Relaxed structures from a DFT study of SiH3(NMe2) adsorbed on α-cristobalite SiO2(101) with 4.9 OCH3 per nm²

They can include metastable forms and reference structures, such as a clean host or a free molecule. Learned potentials proposed many of the starting structures, and made any amorphous part.

A slab (C10H41NO64Si33), relaxed in r2SCAN+rVV10 with the first 40 atoms held:
149
Lattice="12.8567 0 0 -2.0524 12.6918 0 0 0 31" pbc="T T F"
H 7.08 2.814 5
H 3.353 5.987 5
H -0.375 9.16 5
H 8.755 12.333 5
H 1.73 0.184 5.474
H 10.859 3.357 5.474
H 7.132 6.53 5.474
H 3.405 9.703 5.474
O 5.86 1.102 6.332
O 2.133 4.275 6.332
O 11.262 7.448 6.332
O 7.535 10.621 6.332
Si 6.589 2.542 6.355
Si 2.862 5.715 6.355
Si -0.866 8.888 6.355
Si 8.264 12.061 6.355
Si 2.254 0.294 6.843
O 9.267 0.518 6.773
Si 11.383 3.467 6.843
O 5.539 3.691 6.773
Si 7.656 6.64 6.843
O 1.812 6.864 6.773
Si 3.929 9.813 6.843
O 10.941 10.037 6.773
O 0 2.816 6.898
O 9.129 5.989 6.898
O 5.402 9.162 6.898
O 1.675 12.335 6.898
Si 5.232 0.017 7.345
O 2.383 1.84 7.29
Si 1.505 3.19 7.345
O 11.512 5.013 7.29
Si 10.634 6.363 7.345
O 7.785 8.186 7.29
Si 6.907 9.536 7.345
O 4.058 11.358 7.29
O 7.806 2.577 7.414
O 4.078 5.75 7.414
O 0.351 8.923 7.414
O 9.48 12.096 7.414
Si 9.101 1.719 7.839
Si 5.378 4.892 7.842
Si 1.649 8.063 7.842
Si 10.78 11.237 7.847
O 10.409 2.669 7.867
O 6.679 5.849 7.865
O 2.952 9.019 7.865
O -0.776 12.195 7.865
O 5.253 0.651 8.834
O 1.546 3.81 8.841
O 10.665 6.996 8.831
O 6.946 10.183 8.826
O 8.868 1.115 9.316
O 5.193 4.288 9.325
O 1.448 7.444 9.318
O 10.602 10.643 9.338
Si 4.718 0.37 10.331
O 0.275 2.095 10.334
Si 1.018 3.532 10.341
O 9.396 5.264 10.311
Si 10.127 6.704 10.324
O 5.632 8.462 10.262
Si 6.39 9.887 10.31
O 1.903 11.637 10.315
O 10.99 0.578 10.789
Si 9.521 1.249 10.783
O 3.69 1.529 10.784
Si 5.83 4.456 10.8
O -0.023 4.684 10.777
Si 2.089 7.598 10.792
O 9.081 7.85 10.762
Si -1.649 10.781 10.831
O 5.35 11.034 10.756
O 7.294 3.787 10.879
O 3.559 6.932 10.855
O -0.171 10.142 10.927
O 9.677 2.793 11.228
O 5.976 6.013 11.204
O 2.236 9.155 11.188
Si 12.471 0.988 11.293
Si 8.808 4.154 11.325
Si 5.066 7.346 11.278
Si 1.357 10.503 11.326
O -1.541 12.334 11.28
O 5.951 0.407 11.372
O 2.228 3.562 11.412
O 11.358 6.759 11.369
O 7.606 9.913 11.371
O 8.576 0.467 11.831
O 4.841 3.719 11.836
Si -0.209 5.908 11.823
O 1.119 6.837 11.835
Si 8.898 9.061 11.822
O 10.223 9.994 11.838
Si 5.185 12.243 11.82
Si 3.557 2.742 11.851
O 12.42 1.622 12.787
O 8.898 4.762 12.818
O 5.136 7.975 12.77
O 1.493 11.075 12.831
H 2.188 0.614 13.146
O -0.499 5.41 13.334
O 8.606 8.545 13.325
O 4.916 11.726 13.328
O 3.48 2.245 13.384
H 6.623 1.976 13.589
H 6.034 10 13.646
H 10.829 0.633 13.701
H 9.813 6.888 13.693
H 2.761 9.675 13.709
H 9.454 3.007 13.805
H 0.518 3.651 13.752
C 11.873 0.906 13.887
C 2.572 1.286 13.915
H 6.275 6.636 13.876
C 5.334 7.188 13.939
C 9.2 4.05 14.015
H 1.446 5.144 14.045
C 1.929 10.335 13.967
C 0.455 4.683 14.104
H 4.509 6.483 14.082
C 9.585 7.869 14.114
C 5.874 10.986 14.084
H 6.828 11.519 14.133
H 10.395 12.687 14.087
H 10.506 8.455 14.178
H 1.737 1.8 14.396
H 5.509 4.111 14.361
H 1.105 9.742 14.374
H 10.056 4.53 14.492
H 3.109 0.691 14.653
H 8.336 4.074 14.683
H 2.27 11.05 14.715
H 11.915 1.554 14.763
H 5.374 7.865 14.793
Si 6.468 1.536 14.991
H 5.356 0.55 15.115
H 0.122 4.694 15.142
H 9.171 7.743 15.114
H 5.479 10.88 15.095
C 5.466 4.069 15.45
H 7.699 0.875 15.502
H 4.404 3.998 15.736
N 6.255 2.959 15.942
H 5.856 5.014 15.851
C 6.267 2.867 17.386
H 6.914 2.049 17.71
H 5.264 2.695 17.809
H 6.654 3.794 17.826

A slab (C10H41NO64Si33), relaxed in r2SCAN+rVV10 with the first 40 atoms held:
149
Lattice="12.8567 0 0 -2.0524 12.6918 0 0 0 31" pbc="T T F"
H 7.08 2.814 5
H 3.353 5.987 5
H -0.375 9.16 5
H 8.755 12.333 5
H 1.73 0.184 5.474
H 10.859 3.357 5.474
H 7.132 6.53 5.474
H 3.405 9.703 5.474
O 5.86 1.102 6.332
O 2.133 4.275 6.332
O 11.262 7.448 6.332
O 7.535 10.621 6.332
Si 6.589 2.542 6.355
Si 2.862 5.715 6.355
Si -0.866 8.888 6.355
Si 8.264 12.061 6.355
Si 2.254 0.294 6.843
O 9.267 0.518 6.773
Si 11.383 3.467 6.843
O 5.539 3.691 6.773
Si 7.656 6.64 6.843
O 1.812 6.864 6.773
Si 3.929 9.813 6.843
O 10.941 10.037 6.773
O 0 2.816 6.898
O 9.129 5.989 6.898
O 5.402 9.162 6.898
O 1.675 12.335 6.898
Si 5.232 0.017 7.345
O 2.383 1.84 7.29
Si 1.505 3.19 7.345
O 11.512 5.013 7.29
Si 10.634 6.363 7.345
O 7.785 8.186 7.29
Si 6.907 9.536 7.345
O 4.058 11.358 7.29
O 7.806 2.577 7.414
O 4.078 5.75 7.414
O 0.351 8.923 7.414
O 9.48 12.096 7.414
Si 9.106 1.718 7.842
Si 5.376 4.891 7.843
Si 1.651 8.064 7.846
Si 10.774 11.238 7.84
O 10.406 2.678 7.864
O 6.679 5.846 7.865
O 2.951 9.023 7.865
O -0.773 12.187 7.867
O 5.269 0.631 8.845
O 1.536 3.838 8.824
O 10.663 7.001 8.83
O 6.936 10.171 8.832
O 8.931 1.102 9.32
O 5.178 4.278 9.321
O 1.471 7.468 9.336
O 10.536 10.64 9.318
Si 4.732 0.369 10.345
O 0.249 2.114 10.285
Si 0.986 3.551 10.313
O 9.334 5.327 10.325
Si 10.111 6.741 10.323
O 5.631 8.48 10.319
Si 6.391 9.905 10.327
O 1.916 11.636 10.351
Si 9.56 1.287 10.797
O 3.703 1.535 10.771
Si 5.814 4.439 10.798
O -0.056 4.701 10.752
Si 2.079 7.617 10.828
O 9.092 7.912 10.751
O -0.21 10.094 10.793
Si -1.669 10.788 10.785
O 5.36 11.073 10.752
O 11.025 0.622 10.903
O 7.28 3.767 10.867
O 3.558 6.982 10.924
O 9.71 2.851 11.168
O 5.965 5.998 11.191
O -1.488 12.338 11.204
Si 12.545 1.002 11.316
Si 8.788 4.169 11.304
Si 5.085 7.345 11.33
O 2.181 9.173 11.265
Si 1.27 10.508 11.296
O 5.938 0.39 11.422
O 2.216 3.604 11.359
O 11.337 6.771 11.374
O 7.613 9.957 11.382
O 8.556 0.566 11.829
Si 3.508 2.757 11.817
O 4.834 3.689 11.838
Si -0.233 5.908 11.818
O 1.097 6.834 11.841
Si 8.904 9.106 11.83
Si 5.229 12.272 11.834
O 10.233 10.04 11.851
O -0.185 1.622 12.801
O 8.856 4.714 12.827
O 5.21 7.92 12.833
O 1.208 11.112 12.803
H 3.816 10.162 13.089
O 3.202 2.259 13.324
O -0.528 5.387 13.319
O 8.633 8.568 13.328
O 5.166 11.737 13.358
H 9.598 6.75 13.627
H 8.147 11.711 13.644
H 0.89 0.094 13.721
H 4.163 0.471 13.743
H 0.752 3.777 13.65
H 6.461 6.509 13.716
H -0.276 9.968 13.717
H 10.133 3.418 13.836
C 9.148 3.878 13.946
C 0.744 10.325 13.893
C 4.199 10.824 13.867
C 0.251 0.944 13.976
C 5.665 7.21 13.978
C 9.555 7.754 14.05
H 10.56 8.188 14.039
C 4.126 1.502 14.1
H 5.13 1.935 14.058
H 8.393 3.095 14.059
C 0.454 4.72 14.11
H 1.397 9.462 14.059
H 1.338 5.35 14.243
H 3.372 11.377 14.314
H 4.837 6.664 14.439
H 12.248 0.597 14.552
H 0.835 1.646 14.572
H 4.686 10.213 14.627
H 10.255 10.635 14.645
H 6.061 7.94 14.684
H 9.145 4.508 14.836
H 0.747 10.952 14.786
Si 7.655 11.602 15.035
H 3.779 1.515 15.134
H 0.009 4.519 15.085
H 9.206 7.701 15.081
H 6.83 10.369 15.185
H 8.898 0.08 15.457
C 10.204 10.799 15.723
H -1.727 11.301 16.035
N 9.054 11.612 16.053
H 10.182 9.815 16.216
C 8.935 11.873 17.471
H 8.084 12.528 17.666
H 9.837 12.372 17.845
H 8.8 10.954 18.062

A slab (C10H41NO64Si33), relaxed in r2SCAN+rVV10 with the first 40 atoms held:
149
Lattice="12.8567 0 0 -2.0524 12.6918 0 0 0 31" pbc="T T F"
H 7.08 2.814 5
H 3.353 5.987 5
H -0.375 9.16 5
H 8.755 12.333 5
H 1.73 0.184 5.474
H 10.859 3.357 5.474
H 7.132 6.53 5.474
H 3.405 9.703 5.474
O 5.86 1.102 6.332
O 2.133 4.275 6.332
O 11.262 7.448 6.332
O 7.535 10.621 6.332
Si 6.589 2.542 6.355
Si 2.862 5.715 6.355
Si -0.866 8.888 6.355
Si 8.264 12.061 6.355
Si 2.254 0.294 6.843
O 9.267 0.518 6.773
Si 11.383 3.467 6.843
O 5.539 3.691 6.773
Si 7.656 6.64 6.843
O 1.812 6.864 6.773
Si 3.929 9.813 6.843
O 10.941 10.037 6.773
O 0 2.816 6.898
O 9.129 5.989 6.898
O 5.402 9.162 6.898
O 1.675 12.335 6.898
Si 5.232 0.017 7.345
O 2.383 1.84 7.29
Si 1.505 3.19 7.345
O 11.512 5.013 7.29
Si 10.634 6.363 7.345
O 7.785 8.186 7.29
Si 6.907 9.536 7.345
O 4.058 11.358 7.29
O 7.806 2.577 7.414
O 4.078 5.75 7.414
O 0.351 8.923 7.414
O 9.48 12.096 7.414
Si 9.106 1.718 7.842
Si 5.376 4.891 7.843
Si 1.651 8.064 7.847
Si 10.775 11.238 7.84
O 10.406 2.678 7.864
O 6.679 5.846 7.865
O 2.951 9.023 7.865
O -0.773 12.187 7.867
O 5.27 0.631 8.845
O 1.536 3.838 8.824
O 10.663 7.001 8.83
O 6.936 10.171 8.832
O 8.932 1.102 9.32
O 5.179 4.277 9.321
O 1.471 7.469 9.336
O 10.537 10.641 9.319
Si 4.732 0.369 10.345
O 0.247 2.115 10.283
Si 0.986 3.551 10.313
O 9.333 5.328 10.324
Si 10.111 6.742 10.323
O 5.631 8.481 10.323
Si 6.392 9.906 10.328
O 1.918 11.635 10.349
Si 9.561 1.289 10.798
O 3.703 1.535 10.77
Si 5.814 4.438 10.797
O -0.055 4.701 10.752
Si 2.079 7.618 10.828
O 9.092 7.913 10.751
O -0.209 10.097 10.795
Si -1.669 10.791 10.786
O 5.361 11.075 10.752
O 11.025 0.622 10.905
O 7.281 3.767 10.868
O 3.558 6.983 10.925
O 9.711 2.853 11.167
O 5.966 5.998 11.188
O -1.488 12.34 11.205
Si 12.545 1.004 11.316
Si 8.788 4.17 11.303
Si 5.084 7.344 11.331
O 2.181 9.174 11.266
Si 1.271 10.51 11.296
O 5.938 0.39 11.422
O 2.215 3.602 11.36
O 11.337 6.771 11.373
O 7.614 9.958 11.382
O 8.555 0.57 11.829
Si 3.508 2.756 11.817
O 4.833 3.689 11.837
Si -0.233 5.908 11.818
O 1.096 6.835 11.841
Si 8.904 9.108 11.83
Si 5.229 12.274 11.835
O 10.233 10.041 11.851
O -0.184 1.628 12.8
O 8.858 4.716 12.827
O 5.209 7.914 12.836
O 1.213 11.118 12.802
H 3.817 10.164 13.086
O 3.205 2.257 13.324
O -0.529 5.388 13.319
O 8.634 8.57 13.328
O 5.167 11.739 13.359
H 0.767 3.789 13.649
H 9.605 6.754 13.627
H 8.145 11.712 13.645
H 0.9 0.108 13.723
H 4.182 0.478 13.745
H 6.486 6.517 13.708
H -0.274 9.983 13.722
H 10.136 3.414 13.827
C 9.156 3.883 13.946
C 0.748 10.335 13.895
C 4.205 10.82 13.867
C 0.253 0.952 13.976
C 5.676 7.199 13.976
C 9.559 7.758 14.05
H 10.563 8.195 14.039
C 4.135 1.509 14.101
H 5.135 1.951 14.058
H 8.396 3.107 14.071
C 0.454 4.726 14.113
H 1.397 9.47 14.062
H 1.33 5.365 14.257
H 3.379 11.368 14.323
H 4.858 6.633 14.428
H 12.25 0.599 14.549
H 0.83 1.659 14.574
H 4.697 10.204 14.619
H 10.256 10.641 14.638
H 6.056 7.929 14.69
H 9.168 4.517 14.833
H 0.756 10.965 14.786
Si 7.657 11.603 15.037
H 3.788 1.519 15.135
H 0.003 4.513 15.083
H 9.21 7.704 15.081
H 6.834 10.368 15.189
H 8.899 0.079 15.461
C 10.208 10.803 15.716
H -1.722 11.306 16.027
N 9.058 11.615 16.05
H 10.188 9.818 16.208
C 8.943 11.873 17.47
H 8.093 12.527 17.668
H 9.846 12.372 17.842
H 8.81 10.952 18.059

A slab (C10H41NO64Si33), relaxed in r2SCAN+rVV10 with the first 40 atoms held:
149
Lattice="12.8567 0 0 -2.0524 12.6918 0 0 0 31" pbc="T T F"
H 7.08 2.814 5
H 3.353 5.987 5
H -0.375 9.16 5
H 8.755 12.333 5
H 1.73 0.184 5.474
H 10.859 3.357 5.474
H 7.132 6.53 5.474
H 3.405 9.703 5.474
O 5.86 1.102 6.332
O 2.133 4.275 6.332
O 11.262 7.448 6.332
O 7.535 10.621 6.332
Si 6.589 2.542 6.355
Si 2.862 5.715 6.355
Si -0.866 8.888 6.355
Si 8.264 12.061 6.355
Si 2.254 0.294 6.843
O 9.267 0.518 6.773
Si 11.383 3.467 6.843
O 5.539 3.691 6.773
Si 7.656 6.64 6.843
O 1.812 6.864 6.773
Si 3.929 9.813 6.843
O 10.941 10.037 6.773
O 0 2.816 6.898
O 9.129 5.989 6.898
O 5.402 9.162 6.898
O 1.675 12.335 6.898
Si 5.232 0.017 7.345
O 2.383 1.84 7.29
Si 1.505 3.19 7.345
O 11.512 5.013 7.29
Si 10.634 6.363 7.345
O 7.785 8.186 7.29
Si 6.907 9.536 7.345
O 4.058 11.358 7.29
O 7.806 2.577 7.414
O 4.078 5.75 7.414
O 0.351 8.923 7.414
O 9.48 12.096 7.414
Si 9.106 1.72 7.843
Si 5.376 4.89 7.842
Si 1.65 8.064 7.847
Si 10.776 11.238 7.842
O 10.408 2.675 7.865
O 6.678 5.846 7.865
O 2.952 9.022 7.865
O -0.774 12.188 7.867
O 5.265 0.642 8.837
O 1.533 3.821 8.833
O 10.695 7.005 8.823
O 6.922 10.163 8.839
O 8.915 1.128 9.329
O 5.172 4.269 9.316
O 1.468 7.472 9.337
O 10.543 10.642 9.322
O 9.335 5.295 10.235
Si 4.714 0.369 10.329
O 0.238 2.105 10.308
Si 0.979 3.542 10.323
Si 10.101 6.718 10.293
O 5.589 8.472 10.313
Si 6.368 9.888 10.333
O 1.912 11.627 10.317
O -0.061 4.698 10.748
O 9.067 7.891 10.677
Si 9.528 1.302 10.815
O 3.677 1.528 10.755
Si 5.795 4.431 10.797
Si 2.054 7.621 10.837
O -0.221 10.111 10.839
Si -1.692 10.78 10.803
O 5.346 11.056 10.778
O 10.99 0.627 10.912
O 7.265 3.769 10.88
O 3.526 6.972 10.956
O 9.673 2.858 11.226
O 5.937 5.99 11.185
O -1.543 12.325 11.249
Si 12.509 1.003 11.331
Si 8.774 4.201 11.278
Si 5.058 7.337 11.33
O 2.167 9.177 11.272
Si 1.273 10.525 11.298
O 5.921 0.397 11.401
O 2.198 3.586 11.383
O 11.291 6.737 11.384
O 7.586 9.902 11.395
O 8.533 0.553 11.834
Si 3.495 2.735 11.823
O 4.817 3.674 11.834
Si -0.259 5.896 11.822
O 1.052 6.849 11.839
Si 8.889 9.045 11.798
O 10.203 10 11.84
Si 5.196 12.271 11.841
O 8.862 4.889 12.741
O -0.233 1.639 12.812
O 5.216 7.907 12.836
O 1.267 11.171 12.787
H 3.879 10.1 13.178
O 3.225 2.216 13.33
O -0.535 5.368 13.322
O 8.639 8.435 13.269
O 5.105 11.782 13.374
H 0.706 3.743 13.712
H 6.549 6.586 13.732
H -0.329 10.22 13.729
H 4.321 0.511 13.773
H 9.956 6.915 13.788
H 7.793 11.895 13.795
C 0.72 10.482 13.903
C 4.268 10.783 13.935
H -1.913 12.572 13.871
C 12.673 0.913 14.033
H 5.184 2.045 14.036
H 9.708 3.465 13.994
C 8.86 4.153 13.958
C 5.635 7.139 13.959
C 4.214 1.545 14.108
H 7.932 3.583 14.072
C 0.461 4.726 14.117
C 9.647 7.906 14.121
H 10.523 8.562 14.146
H 1.282 9.566 14.113
H 1.37 5.332 14.166
H 4.85 6.442 14.266
H 7.258 10.318 14.382
H 11.689 0.907 14.508
H 3.437 11.257 14.461
H 4.861 10.207 14.648
C 7.86 11.201 14.633
H 8.664 1.312 14.707
H 0.535 1.405 14.69
H 8.902 10.868 14.726
H 8.943 4.864 14.78
H 5.839 7.832 14.775
H 0.779 11.143 14.768
H 3.886 1.559 15.147
H 0.055 4.611 15.122
H 9.228 7.842 15.127
Si 8.415 0.484 15.906
N 7.435 11.839 15.864
H 6.955 0.172 15.988
H 6.901 10.076 16.928
C 7.545 10.966 17.013
H 8.722 1.259 17.142
H 8.577 10.613 17.126
H 7.271 11.495 17.928

A slab (C10H41NO64Si33), relaxed in r2SCAN+rVV10 with the first 40 atoms held:
149
Lattice="12.8567 0 0 -2.0524 12.6918 0 0 0 31" pbc="T T F"
H 7.08 2.814 5
H 3.353 5.987 5
H -0.375 9.16 5
H 8.755 12.333 5
H 1.73 0.184 5.474
H 10.859 3.357 5.474
H 7.132 6.53 5.474
H 3.405 9.703 5.474
O 5.86 1.102 6.332
O 2.133 4.275 6.332
O 11.262 7.448 6.332
O 7.535 10.621 6.332
Si 6.589 2.542 6.355
Si 2.862 5.715 6.355
Si -0.866 8.888 6.355
Si 8.264 12.061 6.355
Si 2.254 0.294 6.843
O 9.267 0.518 6.773
Si 11.383 3.467 6.843
O 5.539 3.691 6.773
Si 7.656 6.64 6.843
O 1.812 6.864 6.773
Si 3.929 9.813 6.843
O 10.941 10.037 6.773
O 0 2.816 6.898
O 9.129 5.989 6.898
O 5.402 9.162 6.898
O 1.675 12.335 6.898
Si 5.232 0.017 7.345
O 2.383 1.84 7.29
Si 1.505 3.19 7.345
O 11.512 5.013 7.29
Si 10.634 6.363 7.345
O 7.785 8.186 7.29
Si 6.907 9.536 7.345
O 4.058 11.358 7.29
O 7.806 2.577 7.414
O 4.078 5.75 7.414
O 0.351 8.923 7.414
O 9.48 12.096 7.414
Si 9.104 1.717 7.842
Si 5.378 4.892 7.845
Si 1.647 8.063 7.84
Si 10.78 11.237 7.846
O 10.407 2.673 7.867
O 6.68 5.848 7.864
O 2.951 9.018 7.866
O -0.775 12.195 7.865
O 5.252 0.654 8.832
O 1.544 3.831 8.829
O 10.664 6.998 8.832
O 6.937 10.174 8.83
O 8.907 1.1 9.319
O 5.202 4.285 9.329
O 1.427 7.447 9.312
O 10.6 10.642 9.335
Si 4.729 0.397 10.337
O 0.27 2.141 10.338
Si 1.012 3.575 10.328
Si 10.139 6.75 10.337
Si 6.411 9.917 10.333
O 9.389 5.321 10.368
O 5.678 8.484 10.365
O 1.934 11.657 10.363
O 11.027 0.598 10.848
Si 9.558 1.264 10.788
O 3.687 1.545 10.783
Si 5.837 4.46 10.806
O -0.029 4.73 10.753
O 3.574 6.941 10.772
Si 2.107 7.602 10.769
O 9.111 7.914 10.766
Si -1.619 10.802 10.813
O 5.375 11.079 10.758
O 7.31 3.803 10.888
O -0.149 10.142 10.884
O 9.716 2.824 11.174
O 5.966 6.015 11.213
O 2.262 9.161 11.162
O -1.481 12.359 11.228
Si 12.527 1.005 11.307
Si 8.823 4.161 11.331
Si 5.047 7.348 11.324
Si 1.368 10.494 11.325
O 5.971 0.465 11.369
O 2.242 3.638 11.375
O 11.377 6.805 11.377
O 7.65 9.996 11.368
O 8.587 0.52 11.845
Si 3.526 2.774 11.827
O 4.871 3.673 11.835
Si -0.192 5.942 11.816
O 1.146 6.856 11.835
Si 8.927 9.126 11.826
Si 5.2 12.289 11.819
O 10.262 10.046 11.853
O 12.556 1.61 12.813
O 4.985 7.86 12.846
O 8.913 4.663 12.871
O 1.456 10.997 12.863
O 3.245 2.285 13.346
O -0.471 5.418 13.321
O 8.621 8.614 13.326
O 4.902 11.772 13.322
H 4.008 0.387 13.707
H 10.388 3.44 13.686
H 4.294 5.673 13.666
H 9.629 6.831 13.685
H 2.868 9.716 13.705
H 5.932 9.996 13.675
H 0.651 3.719 13.754
H 5.187 1.703 13.872
C 9.416 3.868 13.939
C 1.909 10.181 13.941
H 0.281 0.011 14.009
H 11.383 0.322 13.957
C 12.373 0.791 13.961
C 4.144 1.417 14.038
H 1.491 5.267 14.01
C 0.53 4.751 14.089
C 9.545 7.842 14.088
H 10.535 8.308 14.097
C 5.841 11.007 14.077
H 6.826 11.482 14.076
H 8.718 3.061 14.186
Si 5.01 6.851 14.217
H 1.176 9.402 14.17
H 6.47 6.777 14.463
H 5.634 3.894 14.596
H 12.458 1.429 14.842
H 9.534 4.519 14.807
H 2.031 10.825 14.812
H 3.922 1.492 15.104
H 0.207 4.759 15.131
H 9.166 7.791 15.109
H 5.472 10.952 15.102
H 4.24 7.675 15.188
H 3.405 4.306 15.309
H 6.984 4.72 15.388
C 5.989 4.305 15.542
N 5.081 5.371 15.968
C 3.742 4.833 16.203
H 6.041 3.502 16.289
H 3.054 5.653 16.412
H 6.557 6.495 16.927
H 3.736 4.135 17.05
C 5.592 6.044 17.158
H 4.898 6.832 17.453
H 5.715 5.345 17.996

A slab (C10H41NO64Si33), relaxed in r2SCAN+rVV10 with the first 40 atoms held:
149
Lattice="12.8567 0 0 -2.0524 12.6918 0 0 0 31" pbc="T T F"
H 7.08 2.814 5
H 3.353 5.987 5
H -0.375 9.16 5
H 8.755 12.333 5
H 1.73 0.184 5.474
H 10.859 3.357 5.474
H 7.132 6.53 5.474
H 3.405 9.703 5.474
O 5.86 1.102 6.332
O 2.133 4.275 6.332
O 11.262 7.448 6.332
O 7.535 10.621 6.332
Si 6.589 2.542 6.355
Si 2.862 5.715 6.355
Si -0.866 8.888 6.355
Si 8.264 12.061 6.355
Si 2.254 0.294 6.843
O 9.267 0.518 6.773
Si 11.383 3.467 6.843
O 5.539 3.691 6.773
Si 7.656 6.64 6.843
O 1.812 6.864 6.773
Si 3.929 9.813 6.843
O 10.941 10.037 6.773
O 0 2.816 6.898
O 9.129 5.989 6.898
O 5.402 9.162 6.898
O 1.675 12.335 6.898
Si 5.232 0.017 7.345
O 2.383 1.84 7.29
Si 1.505 3.19 7.345
O 11.512 5.013 7.29
Si 10.634 6.363 7.345
O 7.785 8.186 7.29
Si 6.907 9.536 7.345
O 4.058 11.358 7.29
O 7.806 2.577 7.414
O 4.078 5.75 7.414
O 0.351 8.923 7.414
O 9.48 12.096 7.414
Si 9.105 1.718 7.844
Si 5.376 4.89 7.845
Si 1.648 8.064 7.841
Si 10.779 11.237 7.844
O 10.407 2.675 7.866
O 6.679 5.846 7.864
O 2.951 9.02 7.865
O -0.776 12.194 7.865
O 5.255 0.652 8.832
O 1.539 3.827 8.831
O 10.666 7.002 8.831
O 6.939 10.179 8.828
O 8.917 1.113 9.328
O 5.187 4.276 9.324
O 1.437 7.453 9.318
O 10.59 10.634 9.329
Si 4.711 0.405 10.33
O 0.226 2.154 10.333
Si 0.986 3.579 10.325
O 9.354 5.33 10.33
Si 10.117 6.754 10.327
O 5.644 8.499 10.338
Si 6.393 9.925 10.324
O 1.893 11.676 10.353
O -0.042 4.748 10.739
O 9.094 7.925 10.748
O 5.364 11.096 10.74
Si 9.541 1.286 10.809
O 3.687 1.577 10.755
Si 5.812 4.466 10.803
O 3.556 6.955 10.828
Si 2.089 7.618 10.786
Si -1.639 10.802 10.809
O 11.009 0.622 10.9
O 7.277 3.791 10.896
O -0.172 10.136 10.893
O 9.684 2.847 11.203
O 5.96 6.026 11.175
O 2.242 9.18 11.174
O -1.491 12.363 11.201
Si 12.524 1.011 11.321
Si 8.79 4.188 11.315
Si 5.051 7.361 11.318
Si 1.343 10.512 11.322
O 5.939 0.457 11.379
O 2.206 3.631 11.386
O 11.339 6.796 11.385
O 7.618 9.985 11.377
O 8.554 0.539 11.847
Si 3.506 2.784 11.821
O 4.828 3.719 11.847
Si -0.217 5.946 11.816
O 1.108 6.88 11.837
Si 8.906 9.125 11.822
O 10.233 10.058 11.849
Si 5.18 12.292 11.816
O -0.238 1.584 12.836
O 8.883 4.768 12.826
O 5.062 7.876 12.838
O 1.432 11.039 12.853
O 3.23 2.251 13.327
O -0.487 5.41 13.318
O 8.613 8.601 13.321
O 4.891 11.76 13.315
H 4.189 0.428 13.622
H 0.622 3.701 13.736
H 9.693 6.866 13.711
H 5.994 10.035 13.698
H 2.817 9.784 13.769
H 0.961 0.232 13.863
C 1.831 10.218 13.948
C 0.01 0.761 13.97
C 4.172 1.44 14.029
H 5.18 1.862 13.971
H 8.16 3.221 14.022
H 9.934 3.388 13.964
C 8.988 3.937 13.971
H 1.475 5.238 14.009
H 3.771 6.174 14.027
H 12.063 0.032 14.111
C 0.508 4.73 14.081
C 9.565 7.878 14.098
H 10.534 8.386 14.104
H 1.107 9.415 14.118
C 5.862 11.047 14.082
H 6.826 11.565 14.071
H 6.309 6.226 14.171
Si 5.018 6.953 14.259
H 0.06 1.41 14.844
H 1.877 10.851 14.834
H 8.955 4.58 14.852
H 3.861 1.403 15.074
H 4.084 4.078 15.092
H 0.181 4.729 15.122
H 9.184 7.829 15.12
H 5.496 10.995 15.108
H 5.851 4.092 15.157
H 4.932 8.043 15.265
C 4.944 4.275 15.733
N 4.923 5.672 16.164
H 2.837 5.774 16.221
H 6.993 5.779 16.417
H 4.92 3.592 16.592
C 3.684 5.973 16.877
C 6.087 5.977 16.99
H 3.674 7.027 17.155
H 6.07 7.033 17.263
H 3.585 5.362 17.785
H 6.102 5.371 17.905
